Computed values

crystal; space group; system; method; remark; ΔE_sub [eV]
hexagonal Sc6ZnTe2; #189; Y_Sc defect (12-fold site), 1 in 18; r²SCAN+SOC; doubtful: it includes the strain energy of another functional's geometry; 0.32
monoclinic SiC (carborundum); #5; Ga_Si defect (site 2 of 3), 1 in 15; r2SCAN meta-GGA; doubtful: two programs disagree under PBEsol; -0.59
tetragonal Fe2PtNi; #139; Al_Fe defect, 1 in 16; r2SCAN meta-GGA; doubtful; -1.18
chalcopyrite cadmium germanium diarsenide; #122; Lu_Cd defect, 1 in 8; DFT (PBEsol); -; -0.58